GGA-PBE gives CsTlAs2F12 [P-1] (-2.4% biaxial strain in the (001) plane) a computed bandgap of 4.66 eV. HSE06@PBE gives BeHgZn2S4 [P3m1] a computed bandgap of 2.00 eV. r²SCAN gives RbLiAu<sub>2</sub> [No. 123] (pressurized to 4 GPa) a computed bandgap of 0.00 eV. GGA-PBE predicts that YInN2 [P4/nmm] (+0.8% uniaxial strain along [110]) has a computed bandgap of 0.72 eV.